Computed values

Ir(hfac)(CO)2 adsorbed on Ir(211) precovered with 1.1 hfac per nm², 1.82 nm² cell, hfac: hexafluoroacetylacetonate
functional: rev-vdW-DF2
d_Ir–O of the adsorbed species: 2.23 Å
longest carbon-fluorine bond length in the adsorbate: 1.36 Å